Relaxed structures from a DFT study of Zn on Si's site near the interface of amorphous SiO2 on amorphous InGaZnO4

They can include metastable forms and reference structures, such as a clean host or a free molecule. Learned potentials proposed many of the starting structures, and made any amorphous part.

A periodic cell (Ga20In20O150Si34Zn21, charge +3, net moment 1 μB), relaxed in r2SCAN:
245
Lattice="11 0 0 0 11 0 0 0 26.3236" pbc="T T T"
O 6.87 4.56 0.046
O 7.594 10.024 0.232
Si 9.29 10.162 0.159
O 6.655 1.923 0.431
O 4.597 10.316 0.354
O 9.728 0.604 0.636
Zn 8.784 2.207 0.633
O 4.595 3.815 0.564
Zn 0.448 5.808 0.572
O 1.556 7.479 0.567
O 2.044 2.55 0.707
Ga 6.239 0.186 0.777
O 1.894 10.407 0.807
In 5.429 5.84 0.946
O 9.557 6.022 1.08
O 6.711 7.484 1.196
O 9.988 9.058 1.161
Zn 2.979 3.947 1.879
Ga 0.872 8.822 1.865
In 8.681 7.606 2.003
In 1.724 1.058 2.139
O 1.054 4.798 2.235
O 9.078 3.204 2.27
Zn 4.484 9.5 2.53
O 6.048 10.901 2.579
O 4.312 5.496 2.689
Ga 10.686 3.701 2.937
O 2.606 8.554 2.863
O 10.859 7.589 3.138
O 3.396 0.031 3.199
O 6.044 2.995 3.188
O 0.637 10.361 3.182
O 3.144 2.634 3.324
O 0.53 2.159 3.542
Zn 7.853 2.52 3.542
Zn 3.598 7.067 3.663
In 4.916 1.357 3.79
Ga 5.568 4.648 3.809
O 8.126 8.665 3.785
O 7.07 5.738 3.95
Zn 0.767 6.025 3.869
Zn 7.226 10.363 4.074
O 5.098 8.296 4.164
Ga 2.195 9.97 4.164
O 8.459 0.864 4.402
O 10.334 4.642 4.563
In 10.608 0.659 4.719
Zn 6.8 7.483 4.837
O 2.372 6.263 4.932
In 9.934 8.308 4.879
Ga 2.451 2.332 5.003
O 1.832 0.623 5.394
In 8.401 5.055 5.448
O 5.694 10.935 5.362
O 4.821 4.823 5.483
O 4.293 2.17 5.717
O 7.28 3.259 5.678
O 2.704 9.082 5.709
Zn 4.794 9.161 5.929
O 10.783 9.891 5.855
O 8.572 7.089 6.018
O 1.88 3.637 6.203
Ga 3.145 5.07 6.241
O 0.149 7.086 6.176
O 10.146 1.951 6.373
Zn 10.899 3.761 6.358
In 8.017 1.419 6.491
Ga 1.872 7.598 6.5
Ga 5.585 3.58 6.707
O 6.159 7.934 6.838
Ga 4.671 0.812 6.968
O 8.232 10.423 7.064
In 1.99 10.562 7.277
O 9.427 4.839 7.373
O 2.981 6.451 7.434
Ga 9.988 6.717 7.595
O 4.347 10.097 7.608
O 6.082 1.791 7.656
Ga 7.49 8.883 7.714
Zn 10.058 9.929 7.684
O 3.999 3.976 7.849
O 6.562 4.921 7.758
O 3.03 1.239 8.02
O 1.592 8.681 8.195
Ga 2.485 2.95 8.344
Zn 5.68 6.633 8.345
Zn 10.396 1.75 8.407
O 9.169 8.224 8.438
O 0.355 0.097 8.515
O 8.456 2.211 8.533
Ga 7.97 4.055 8.628
O 0.641 3.292 8.655
O 0.324 6.24 8.868
In 2.33 6.973 9.392
O 6.88 9.296 9.415
Ga 6.679 1.524 9.463
O 4.4 7.643 9.475
Ga 10.841 4.668 9.64
Zn 4.811 4.117 9.72
In 4.796 9.635 9.744
O 6.581 3.332 10.014
O 8.991 4.757 10.025
Zn 0.981 9.588 9.976
O 5.197 0.64 10.203
O 3.14 2.974 10.178
O 6.433 6.303 10.422
O 3.584 5.533 10.525
In 8.519 9.055 10.658
O 2.84 10.084 10.726
O 10.264 10.17 10.723
In 3.176 1.088 10.947
O 7.713 0.811 10.95
O 1.45 7.946 11.122
Ga 7.995 5.822 11.222
O 9.819 2.364 11.339
O 0.64 4.85 11.29
Ga 4.843 6.739 11.28
Zn 2.518 4.226 11.519
O 9.124 7.209 11.62
Ga 10.569 0.707 11.7
In 7.834 2.811 11.838
O 1.264 1.409 11.925
O 4.769 8.475 12.04
In 0.267 6.768 12.383
O 5.74 2.561 12.531
O 7.566 9.304 12.547
Zn 10.875 3.63 12.59
O 7.575 4.714 12.617
In 2.739 8.908 12.748
O 3.647 1.001 13.049
O 4.592 5.768 13.053
Zn 7.964 0.105 13.208
O 9.962 10.915 13.314
O 2.478 4.199 13.411
Si 5.138 1.377 13.528
O 10.233 5.333 13.519
O 2.209 6.894 13.458
Zn 8.591 7.898 13.539
Ga 5.807 9.105 13.503
O 6.017 0.033 13.589
O 10.492 8.298 13.686
O 8.245 1.948 13.821
In 5.943 4.35 13.903
Si 3.131 5.615 13.89
O 1.381 10.178 13.863
In 1.759 1.437 14.006
O 10.88 2.492 14.127
Si 10.82 9.801 14.172
O 6.813 7.814 14.477
O 4.128 9.198 14.513
O 5.256 2.486 14.73
Si 9.421 2.389 14.871
Si 9.768 5.266 15.072
O 8.988 3.88 15.348
O 8.762 6.527 15.393
O 3.517 5.596 15.46
O 6.387 5.336 15.556
Si 7.128 6.726 15.682
O 10.284 9.943 15.696
O 2.44 1.894 15.814
O 0.114 5.282 15.952
O 9.611 1.434 16.146
Si 4.124 9.641 16.104
O 5.401 10.624 16.262
O 2.8 10.427 16.596
O 7.895 10.599 16.741
Si 9.474 10.923 16.712
O 4.514 3.67 16.982
Si 3.689 5.051 16.985
Si 2.598 0.975 17.119
O 6.785 7.345 17.128
O 4.357 8.39 17.076
Si 6.486 0.131 17.348
O 6.377 1.749 17.44
Si 0.654 5.339 17.468
O 2.181 4.822 17.575
O 0.617 6.935 17.769
Si 5.353 7.428 17.914
O 3.86 1.408 18.047
Si 5.041 2.517 17.979
O 4.548 6.031 17.95
O 1.3 1.103 18.06
O 10.083 10.765 18.191
O 10.64 4.555 18.459
O 6.231 10.531 18.826
Si 0.05 0.785 19.006
O 10.167 2.1 19.311
O 5.389 3.157 19.423
O 5.732 8.02 19.379
Zn 0.64 7.526 19.474
O 2.63 7.876 19.55
Si 10.389 3.625 19.767
Si 5.693 9.544 19.979
O 4.12 9.784 20.35
O 0.566 0.137 20.393
O 3.184 4.215 20.368
O 10.686 8.715 20.46
O 0.708 3.671 20.685
Si 4.736 3.921 20.675
O 9.126 4.13 20.666
O 1.365 6.238 20.652
Si 3.183 8.595 20.93
O 5.416 5.367 20.973
Si 1.836 4.743 21.064
Si 0.494 9.829 21.331
O 6.488 9.765 21.358
O 1.96 9.265 21.738
O 3.989 7.533 21.84
O 4.879 3.036 22.02
Si 8.785 4.006 22.247
Si 5.074 6.384 22.182
O 7.472 3.104 22.503
O 6.474 7.083 22.555
O 2.01 4.805 22.67
O 10.718 10.111 22.702
O 5.966 0.892 22.902
O 8.937 8.129 22.915
Si 6.599 10.409 22.857
Si 6.047 2.489 22.992
O 10.096 3.434 23.006
O 8.545 5.473 22.956
O 8.185 10.645 23.123
Si 7.908 6.938 23.248
O 4.467 5.526 23.45
Si 9.379 9.62 23.428
Si 2.975 5.046 23.926
O 5.939 9.494 24.005
O 5.751 2.952 24.525
Si 10.518 3.435 24.57
O 0.679 2.33 24.79
O 2.94 3.644 24.763
O 2.416 6.296 24.816
O 7.661 6.946 24.873
O 9.68 9.624 25.012
O 2.827 9.073 25.134
O 2.936 0.895 25.201
O 10.87 4.922 25.188
Si 2.179 2.353 25.412
O 9.093 3.176 25.352
In 8.708 5.281 25.704
In 6.262 8.431 25.676
Si 2.77 7.56 25.765
Si 3.057 10.455 25.977
Si 5.905 3.25 26.097
O 4.331 7.331 26.267

A periodic cell (Ga20In20O150Si34Zn21, charge +4), relaxed in r2SCAN:
245
Lattice="11 0 0 0 11 0 0 0 26.3236" pbc="T T T"
O 4.364 7.349 0.021
O 6.897 4.515 0.104
Si 9.258 10.198 0.178
O 7.576 10.01 0.274
O 6.635 1.906 0.447
O 4.6 10.306 0.364
O 4.577 3.833 0.511
Zn 0.49 5.78 0.571
O 1.566 7.473 0.589
Zn 8.753 2.218 0.666
O 2.086 2.541 0.689
Ga 6.221 0.176 0.81
O 9.679 0.607 0.761
O 1.894 10.409 0.803
In 5.461 5.818 0.979
O 9.607 6 1.097
O 10.006 9.029 1.057
O 6.763 7.442 1.221
Zn 2.984 3.939 1.896
Ga 0.879 8.83 1.859
In 8.734 7.598 2.011
In 1.733 1.064 2.145
O 1.062 4.785 2.241
O 9.038 3.253 2.272
Zn 4.493 9.48 2.571
O 6.048 10.881 2.606
O 4.309 5.47 2.694
Ga 10.668 3.708 2.933
O 2.598 8.543 2.871
O 10.838 7.598 3.128
O 3.399 0.018 3.202
O 6.03 2.982 3.183
O 0.633 10.351 3.167
O 3.128 2.614 3.341
O 0.479 2.141 3.486
Zn 7.847 2.534 3.571
Zn 3.591 7.049 3.663
In 4.923 1.336 3.809
Ga 5.568 4.632 3.824
O 8.136 8.666 3.78
Zn 0.753 6.027 3.867
O 7.068 5.724 3.96
Zn 7.239 10.361 4.106
O 5.09 8.274 4.165
Ga 2.185 9.964 4.163
O 8.461 0.874 4.412
O 10.327 4.644 4.564
In 10.607 0.658 4.7
Zn 6.797 7.479 4.826
O 2.36 6.257 4.932
In 9.927 8.311 4.891
Ga 2.494 2.322 5.046
O 1.83 0.625 5.38
O 5.703 10.915 5.376
O 4.819 4.81 5.489
In 8.388 5.058 5.474
O 4.325 2.156 5.737
O 7.285 3.24 5.67
O 2.699 9.076 5.707
O 10.821 9.89 5.839
Zn 4.79 9.151 5.928
O 8.563 7.101 6.03
O 1.889 3.634 6.212
Ga 3.149 5.07 6.246
O 0.14 7.09 6.18
O 10.174 1.939 6.373
Zn 10.905 3.767 6.355
In 8.025 1.41 6.519
Ga 1.868 7.591 6.493
Ga 5.596 3.568 6.718
O 6.153 7.923 6.838
Ga 4.696 0.806 7.015
O 8.263 10.383 6.989
In 2.006 10.555 7.264
O 9.441 4.838 7.367
O 2.971 6.45 7.434
Ga 9.991 6.71 7.609
O 4.334 10.082 7.604
O 6.127 1.754 7.696
O 6.593 4.924 7.724
Ga 7.492 8.877 7.69
Zn 10.074 9.909 7.653
O 4.016 3.97 7.852
O 3.016 1.245 7.991
O 1.584 8.687 8.201
Ga 2.493 2.955 8.345
Zn 5.691 6.616 8.348
Zn 10.425 1.753 8.396
O 9.175 8.233 8.445
O 0.352 0.082 8.519
O 8.521 2.216 8.527
Ga 7.972 4.036 8.627
O 0.651 3.296 8.663
O 0.322 6.23 8.872
In 2.316 6.966 9.391
O 6.886 9.358 9.377
O 4.39 7.633 9.466
Ga 6.688 1.443 9.559
Zn 4.828 4.078 9.727
Ga 10.837 4.657 9.663
In 4.784 9.615 9.745
O 6.605 3.311 9.956
O 8.984 4.778 10.02
Zn 0.992 9.61 9.975
O 5.122 0.616 10.137
O 3.144 2.97 10.173
O 6.435 6.324 10.405
O 3.595 5.527 10.494
In 8.539 9.12 10.605
O 2.817 10.084 10.754
O 10.311 10.202 10.758
O 7.819 0.836 10.975
In 3.201 1.09 10.972
O 1.427 7.971 11.112
Ga 7.998 5.856 11.22
O 0.665 4.909 11.287
Ga 4.843 6.728 11.282
O 9.947 2.488 11.388
Zn 2.52 4.237 11.483
O 9.116 7.265 11.619
Ga 10.564 0.767 11.717
In 7.896 2.847 11.757
O 1.287 1.407 11.944
O 4.763 8.477 12.02
O 5.764 2.51 12.395
In 0.245 6.828 12.39
O 7.577 9.341 12.501
Zn 10.985 3.671 12.647
O 7.557 4.723 12.584
In 2.726 8.945 12.751
Zn 7.93 0.182 13.012
O 4.559 5.722 13.017
O 3.674 0.988 13.053
O 9.92 10.946 13.333
O 2.396 4.212 13.38
O 2.203 6.915 13.441
Si 5.176 1.425 13.505
O 10.213 5.353 13.455
Zn 8.583 7.956 13.522
Ga 5.795 9.15 13.466
O 6.037 0.045 13.56
O 8.235 1.976 13.763
In 5.911 4.229 13.836
O 10.465 8.353 13.768
Si 3.104 5.61 13.858
O 1.348 10.214 13.907
In 1.796 1.434 14.006
O 10.883 2.483 14.171
Si 10.781 9.867 14.251
O 6.798 7.838 14.409
O 4.135 9.203 14.492
O 5.239 2.452 14.748
Si 9.386 2.405 14.846
Si 9.747 5.288 15.006
O 8.962 3.91 15.285
O 8.734 6.541 15.316
O 6.347 5.328 15.431
O 3.488 5.559 15.427
Si 7.096 6.703 15.576
O 2.476 1.953 15.806
O 0.116 5.32 15.847
O 10.295 10.08 15.799
Si 4.174 9.64 16.079
O 9.433 1.498 16.163
O 5.485 10.581 16.235
O 2.871 10.468 16.552
Si 9.445 0.031 16.834
Si 3.658 4.995 16.939
O 4.584 3.681 16.997
O 6.755 7.271 17.042
O 7.923 10.526 17.026
Si 2.675 1.003 17.083
O 4.361 8.384 17.063
Si 6.45 0.063 17.442
Si 0.635 5.298 17.365
O 6.423 1.687 17.544
O 2.146 4.704 17.496
Si 5.346 7.363 17.846
O 4.444 6.025 17.925
O 0.625 6.821 17.877
O 1.381 1.106 18.02
O 3.903 1.434 18.045
Si 5.1 2.523 17.986
O 10.052 0.127 18.334
O 10.56 4.409 18.257
O 5.911 10.443 18.848
Si 0.252 0.887 19.108
O 5.795 7.877 19.323
O 5.418 3.179 19.439
Zn 0.426 6.89 19.641
O 10.83 2.29 19.795
Si 10.506 3.854 19.775
Si 5.42 9.346 19.924
O 3.78 9.159 20.1
O 0.787 10.98 20.344
O 3.135 4.078 20.37
O 10.506 8.786 20.371
O 0.627 4.857 20.502
O 2.325 6.729 20.47
Si 4.723 3.87 20.7
O 9.17 4.118 20.662
Si 2.136 5.142 21.022
O 5.262 5.366 21.048
O 10.386 7.547 21.031
Si 3.051 8.124 21.098
Si 0.513 9.78 21.344
O 6.025 9.714 21.366
O 1.812 8.93 21.738
O 4.903 2.991 22.037
O 4.079 7.518 22.167
Si 8.835 3.956 22.251
Si 5.16 6.322 22.346
O 7.504 3.07 22.483
O 6.597 7 22.538
O 2.211 5.111 22.614
O 10.681 10.113 22.651
Si 6.482 10.33 22.803
O 8.105 10.488 22.79
O 5.974 0.856 22.959
Si 6.083 2.452 23.009
O 10.159 3.366 22.983
O 8.637 5.414 22.993
O 9.019 8.072 23.071
Si 7.987 6.865 23.319
Si 9.323 9.645 23.387
O 4.627 5.459 23.639
Si 3.073 5.05 23.988
O 5.987 9.427 24.033
O 5.802 2.946 24.528
Si 10.53 3.373 24.575
O 2.901 3.586 24.655
O 0.673 2.253 24.807
O 2.489 6.245 24.919
O 7.669 6.864 24.921
O 9.577 9.884 24.949
O 2.953 0.864 25.181
O 10.892 4.853 25.197
O 2.844 9.047 25.151
O 9.092 3.115 25.331
Si 2.186 2.312 25.399
In 6.288 8.405 25.729
In 8.736 5.214 25.766
Si 2.808 7.553 25.827
Si 3.069 10.439 25.987
Si 5.908 3.237 26.107

A periodic cell (Ga20In20O150Si34Zn21, charge +1, net moment 1 μB), relaxed in r2SCAN:
245
Lattice="11 0 0 0 11 0 0 0 26.3236" pbc="T T T"
O 4.35 7.356 0.021
O 6.894 4.508 0.128
Si 9.245 10.22 0.202
O 7.564 10.006 0.286
O 4.617 10.325 0.306
O 6.62 1.905 0.435
O 4.564 3.839 0.491
Zn 0.474 5.794 0.587
O 1.55 7.488 0.571
Zn 8.737 2.24 0.688
O 2.097 2.553 0.683
Ga 6.215 0.179 0.819
O 9.638 0.62 0.817
O 1.909 10.44 0.789
In 5.45 5.821 0.99
O 9.592 6.034 1.075
O 9.999 9.034 1.051
O 6.752 7.443 1.217
Zn 2.966 3.947 1.921
Ga 0.867 8.823 1.879
In 8.72 7.612 2.022
In 1.746 1.069 2.156
O 1.046 4.792 2.239
O 9.002 3.3 2.275
Zn 4.524 9.457 2.645
O 6.05 10.875 2.607
O 4.293 5.447 2.688
Ga 10.646 3.71 2.93
O 2.575 8.532 2.863
O 10.821 7.591 3.125
O 3.406 0.001 3.202
O 6.01 2.972 3.168
O 0.635 10.35 3.152
O 3.106 2.598 3.346
O 0.437 2.127 3.432
Zn 7.835 2.538 3.583
Zn 3.577 7.043 3.671
In 4.927 1.321 3.829
Ga 5.564 4.621 3.828
O 8.123 8.669 3.778
O 7.06 5.713 3.947
Zn 0.731 6.026 3.911
O 5.081 8.239 4.136
Zn 7.238 10.364 4.138
Ga 2.175 9.957 4.164
O 8.458 0.878 4.402
O 10.322 4.642 4.558
In 10.601 0.667 4.701
Zn 6.78 7.469 4.844
O 2.363 6.238 4.926
In 9.912 8.308 4.899
Ga 2.509 2.318 5.074
O 1.819 0.628 5.365
O 5.713 10.936 5.377
O 4.815 4.802 5.491
In 8.379 5.052 5.471
O 4.326 2.16 5.741
O 7.271 3.235 5.653
O 2.673 9.072 5.7
O 10.803 9.891 5.819
Zn 4.798 9.134 5.933
O 8.576 7.08 6.01
O 1.88 3.65 6.193
O 0.153 7.078 6.163
O 10.165 1.95 6.35
Ga 3.147 5.075 6.251
Zn 10.9 3.763 6.375
In 8.025 1.41 6.524
Ga 1.861 7.606 6.519
Ga 5.591 3.561 6.731
O 6.155 7.911 6.855
Ga 4.697 0.796 7.023
O 8.256 10.377 6.973
In 2.015 10.555 7.274
O 9.436 4.832 7.351
O 2.975 6.454 7.436
Ga 9.988 6.704 7.589
O 4.279 10.095 7.61
O 6.119 1.76 7.702
O 6.593 4.916 7.72
Ga 7.495 8.87 7.689
Zn 10.076 9.915 7.655
O 4.008 3.979 7.857
O 3.001 1.277 7.957
O 1.575 8.673 8.201
Zn 10.424 1.752 8.405
Ga 2.488 2.964 8.368
Zn 5.698 6.629 8.356
O 9.175 8.228 8.419
O 0.359 0.088 8.488
O 8.519 2.221 8.51
Ga 7.967 4.023 8.628
O 0.648 3.31 8.651
O 0.324 6.219 8.851
In 2.313 6.963 9.403
O 6.874 9.366 9.366
O 4.385 7.645 9.474
Ga 6.67 1.427 9.592
Zn 4.824 4.074 9.74
Ga 10.843 4.658 9.678
In 4.761 9.638 9.715
O 6.598 3.309 9.962
O 8.986 4.794 9.995
Zn 0.983 9.611 9.991
O 5.077 0.638 10.126
O 3.13 2.97 10.185
O 6.443 6.336 10.391
O 3.61 5.522 10.502
In 8.505 9.18 10.634
O 10.294 10.214 10.748
O 2.816 10.075 10.761
O 7.79 0.822 10.973
In 3.178 1.085 10.987
O 1.445 7.952 11.127
Ga 8.016 5.876 11.198
O 9.976 2.518 11.348
O 0.686 4.93 11.285
Ga 4.848 6.743 11.266
Zn 2.527 4.245 11.505
O 9.136 7.277 11.591
Ga 10.541 0.786 11.703
In 7.941 2.826 11.735
O 1.284 1.375 11.96
O 4.758 8.466 12.042
O 5.767 2.53 12.431
In 0.249 6.82 12.389
O 7.581 4.721 12.544
O 7.539 9.3 12.508
Zn 10.98 3.668 12.646
In 2.73 8.926 12.752
Zn 7.909 0.189 12.976
O 4.587 5.736 13.026
O 3.668 1.013 13.068
O 9.935 10.945 13.329
O 2.44 4.205 13.399
Si 5.175 1.413 13.508
O 10.215 5.359 13.466
O 2.218 6.903 13.467
Zn 8.591 7.96 13.506
Ga 5.821 9.129 13.473
O 6.022 0.041 13.577
O 8.256 2.004 13.746
In 5.968 4.269 13.817
O 10.473 8.344 13.765
Si 3.134 5.608 13.87
O 1.369 10.186 13.928
In 1.775 1.416 14.02
O 10.901 2.482 14.193
Si 10.789 9.864 14.23
O 6.83 7.842 14.476
O 4.148 9.182 14.507
O 5.285 2.476 14.731
Si 9.393 2.409 14.836
Si 9.79 5.281 15.027
O 8.994 3.912 15.314
O 6.392 5.32 15.444
O 3.529 5.555 15.441
O 8.785 6.53 15.376
Si 7.148 6.692 15.613
O 2.496 1.871 15.819
O 0.177 5.285 15.837
O 10.301 10.069 15.786
Si 4.189 9.606 16.091
O 9.413 1.487 16.152
O 5.476 10.582 16.243
O 2.886 10.399 16.619
Si 9.446 0.018 16.81
Si 3.684 4.97 16.946
O 4.599 3.644 16.992
O 7.924 10.505 17.013
Si 2.681 0.95 17.106
O 6.815 7.223 17.1
O 4.427 8.347 17.061
Si 6.458 0.044 17.44
Si 0.693 5.331 17.359
O 2.178 4.668 17.496
O 6.43 1.667 17.56
O 0.732 6.86 17.81
O 4.487 5.986 17.94
Si 5.388 7.324 17.866
Si 5.099 2.497 17.995
O 1.401 1.056 18.065
O 3.912 1.402 18.068
O 10.051 0.1 18.31
O 10.581 4.489 18.271
O 5.932 10.415 18.846
Si 0.229 0.869 19.111
O 5.424 3.163 19.445
O 5.808 7.854 19.351
Zn 0.235 7.017 19.494
O 10.763 2.293 19.718
Si 10.515 3.872 19.766
Si 5.419 9.33 19.924
O 3.782 9.152 20.073
O 0.712 0.008 20.395
O 3.149 4.085 20.369
O 2.349 6.711 20.414
O 10.411 8.836 20.379
O 0.64 4.766 20.552
Si 4.726 3.871 20.697
O 9.166 4.13 20.654
Si 2.128 5.164 20.985
O 5.291 5.357 21.049
O 10.351 7.497 21.01
Si 3.025 8.1 21.044
Si 0.451 9.739 21.329
O 6.018 9.731 21.363
O 1.791 8.917 21.674
O 4.91 2.987 22.036
O 4.076 7.531 22.129
Si 8.84 3.981 22.241
Si 5.159 6.342 22.324
O 7.511 3.085 22.475
O 6.597 7.023 22.513
O 2.233 5.146 22.587
O 10.726 10.075 22.709
Si 6.51 10.335 22.793
O 8.133 10.486 22.757
O 6.008 0.865 22.966
Si 6.096 2.463 23.006
O 10.152 3.382 22.989
O 8.625 5.429 22.993
O 9.002 8.084 23.17
Si 7.968 6.878 23.33
Si 9.339 9.655 23.41
O 4.632 5.486 23.628
Si 3.072 5.078 23.964
O 6.022 9.431 24.023
O 5.812 2.965 24.522
Si 10.522 3.391 24.58
O 2.893 3.612 24.636
O 0.671 2.276 24.811
O 2.487 6.269 24.9
O 7.591 6.826 24.92
O 9.561 9.971 24.965
O 2.843 9.064 25.143
O 2.954 0.888 25.157
O 10.883 4.869 25.201
O 9.087 3.123 25.337
Si 2.189 2.337 25.394
In 6.268 8.417 25.737
In 8.717 5.221 25.769
Si 2.798 7.571 25.819
Si 3.076 10.463 25.973
Si 5.901 3.243 26.107

A periodic cell (Ga20In20O150Si34Zn21), relaxed in r2SCAN:
245
Lattice="11 0 0 0 11 0 0 0 26.3236" pbc="T T T"
O 4.362 7.343 0.025
O 6.917 4.53 0.09
Si 9.268 10.16 0.144
O 4.684 10.316 0.207
O 7.585 9.995 0.281
O 6.673 1.911 0.426
O 4.612 3.826 0.525
O 9.701 0.589 0.645
Zn 0.512 5.763 0.566
O 1.572 7.476 0.568
Zn 8.79 2.202 0.657
O 2.186 2.519 0.709
Ga 6.234 0.187 0.785
O 2.014 10.433 0.821
In 5.463 5.812 1.006
O 9.623 5.995 1.028
O 10.031 9.027 1.061
O 6.76 7.432 1.212
Ga 0.922 8.784 1.883
Zn 3.009 3.902 1.979
In 8.755 7.569 1.952
In 1.864 1.04 2.205
O 9.026 3.285 2.231
O 1.08 4.747 2.217
O 6.046 10.827 2.553
O 4.314 5.419 2.715
Zn 4.58 9.421 2.684
Ga 10.679 3.657 2.895
O 2.679 8.491 2.855
O 10.914 7.53 3.092
O 6 2.868 3.187
O 0.705 10.284 3.158
O 3.478 10.966 3.325
O 0.443 2.059 3.359
O 3.143 2.566 3.447
Zn 7.858 2.51 3.524
Zn 3.657 7.025 3.749
O 8.186 8.575 3.7
Ga 5.56 4.527 3.831
Zn 0.798 5.958 3.89
Zn 7.396 10.302 3.904
In 5.028 1.22 4.022
O 7.02 5.65 3.954
O 5.13 8.254 4.232
Ga 2.221 9.878 4.174
O 8.549 0.844 4.273
O 10.36 4.584 4.527
In 10.635 0.638 4.686
In 9.961 8.215 4.845
O 2.408 6.172 4.939
Zn 6.826 7.436 4.864
Ga 2.566 2.238 5.176
O 6.143 10.903 5.314
O 1.76 0.59 5.411
In 8.395 4.979 5.428
O 4.77 4.613 5.486
O 7.288 3.177 5.604
O 2.662 9.031 5.72
O 10.644 9.861 5.804
O 4.27 1.916 5.934
O 8.59 7.003 5.913
Zn 5.006 9.32 5.966
O 0.189 7.026 6.146
O 10.103 1.904 6.325
O 1.875 3.581 6.279
Zn 10.88 3.693 6.346
Ga 3.148 5.008 6.285
In 7.915 1.262 6.389
Ga 1.894 7.554 6.535
Ga 5.632 3.519 6.766
O 6.197 7.934 6.914
O 9.448 4.789 7.323
In 2.014 10.509 7.265
O 8.209 10.479 7.398
O 2.991 6.393 7.459
Ga 10.009 6.643 7.558
O 4.255 10.151 7.591
Ga 4.542 0.966 7.671
O 6.154 1.846 7.662
O 6.608 4.915 7.688
Zn 10.066 9.845 7.676
Ga 7.518 8.831 7.819
O 4.012 3.916 7.919
O 2.787 1.27 8.238
O 1.587 8.634 8.206
Zn 10.382 1.682 8.339
Zn 5.696 6.618 8.388
O 9.207 8.145 8.35
O 0.348 0.03 8.47
O 8.501 2.197 8.506
Ga 2.408 3.043 8.458
Ga 7.979 4.02 8.621
O 0.572 3.27 8.729
O 0.35 6.173 8.83
In 2.296 6.948 9.425
Ga 6.855 1.445 9.505
O 4.356 7.622 9.484
O 6.841 9.12 9.527
O 5.082 0.69 9.727
Ga 10.798 4.662 9.703
Zn 4.851 4.086 9.833
In 4.768 9.595 9.757
O 6.641 3.304 9.947
O 8.956 4.878 9.966
Zn 0.972 9.629 9.979
O 3.133 3.032 10.257
O 6.331 6.181 10.426
O 3.537 5.54 10.566
In 8.437 9.386 10.8
O 2.852 10.104 10.756
O 10.304 10.253 10.771
In 3.16 1.116 10.938
O 7.758 0.691 10.973
O 1.416 7.997 11.131
Ga 7.955 5.866 11.232
O 0.626 4.95 11.318
Ga 4.797 6.725 11.329
O 9.829 2.546 11.403
Zn 2.47 4.264 11.584
O 9.04 7.304 11.639
Ga 10.5 0.845 11.704
In 7.791 2.783 11.809
O 1.237 1.455 11.917
O 4.745 8.486 12.041
O 5.716 2.501 12.326
In 0.191 6.869 12.381
O 7.542 4.716 12.602
Zn 10.843 3.711 12.653
O 7.545 9.351 12.686
In 2.696 8.952 12.765
O 3.619 1.063 13.013
O 4.542 5.743 13.091
Zn 7.865 0.227 13.188
O 9.898 0.003 13.321
Si 5.124 1.501 13.503
O 2.396 4.224 13.477
O 10.228 5.405 13.525
O 2.177 6.927 13.467
Ga 5.772 9.166 13.505
O 5.935 0.082 13.554
Zn 8.546 7.906 13.568
O 10.445 8.393 13.752
O 8.196 2.038 13.878
In 5.889 4.195 13.886
Si 3.085 5.64 13.925
O 1.337 10.246 13.889
In 1.768 1.524 13.98
O 10.851 2.523 14.201
Si 10.763 9.914 14.198
O 6.681 7.808 14.474
O 4.089 9.199 14.51
O 5.167 2.457 14.779
Si 9.38 2.469 14.913
Si 9.767 5.35 15.073
O 8.689 6.572 15.284
O 9.003 3.972 15.394
O 6.334 5.291 15.498
O 3.429 5.637 15.511
Si 7.053 6.683 15.599
O 10.254 10.136 15.747
O 2.318 1.894 15.852
O 0.12 5.42 15.94
Si 4.153 9.626 16.091
O 5.461 10.575 16.226
O 9.451 1.565 16.253
O 2.846 10.417 16.602
Si 9.43 0.058 16.804
Si 3.611 5.077 17.023
O 7.899 10.576 17.017
Si 2.61 0.96 17.101
O 4.427 3.699 17.062
O 6.809 7.256 17.091
O 4.407 8.373 17.068
O 10.346 7.561 17.321
Si 6.407 0.095 17.424
O 6.364 1.716 17.508
Si 0.593 5.474 17.474
O 2.106 4.923 17.655
O 0.671 7.071 17.886
Si 5.395 7.374 17.876
O 3.866 1.399 18.034
Si 5.024 2.525 17.973
O 4.501 6.042 17.984
O 1.366 1.025 18.111
O 10.068 10.95 18.312
O 10.51 4.629 18.359
Zn 10.113 8.477 18.839
O 5.895 10.466 18.837
Si 0.187 0.843 19.147
O 5.862 7.914 19.34
O 5.412 3.132 19.435
O 10.616 2.285 19.606
Si 10.482 3.885 19.8
Si 5.383 9.365 19.913
O 3.762 9.115 20.025
O 0.662 0.007 20.435
O 3.156 4.03 20.389
O 2.404 6.631 20.38
O 0.659 4.597 20.632
O 10.292 8.749 20.563
Si 4.729 3.834 20.701
O 9.137 4.135 20.701
Si 2.12 5.132 20.966
O 5.305 5.318 21.045
Si 2.992 8.04 20.988
Si 0.385 9.652 21.294
O 5.981 9.774 21.346
O 1.77 8.868 21.616
O 4.947 2.936 22.031
O 4.092 7.531 22.08
Si 8.848 3.93 22.283
Si 5.156 6.334 22.295
O 7.543 3.006 22.506
O 6.616 6.984 22.481
O 2.248 5.135 22.582
O 10.769 10.043 22.738
O 8.143 10.384 22.733
Si 6.518 10.293 22.791
O 6.046 0.824 23.037
Si 6.112 2.422 23.026
O 10.185 3.346 22.994
O 9.082 7.967 23.013
O 8.591 5.348 23.09
Si 7.978 6.849 23.31
Si 9.372 9.543 23.345
O 4.643 5.491 23.616
Si 3.084 5.076 23.951
O 6.019 9.355 23.985
O 5.811 2.958 24.528
Si 10.566 3.377 24.581
O 2.924 3.618 24.656
O 0.712 2.272 24.85
O 2.501 6.265 24.895
O 7.64 6.886 24.907
O 9.516 9.744 24.932
O 2.982 0.882 25.14
O 2.854 9.055 25.135
O 10.93 4.862 25.176
O 9.125 3.124 25.328
Si 2.237 2.333 25.413
In 8.741 5.221 25.7
In 6.267 8.422 25.739
Si 2.817 7.563 25.812
Si 3.123 10.457 25.948
Si 5.937 3.246 26.108
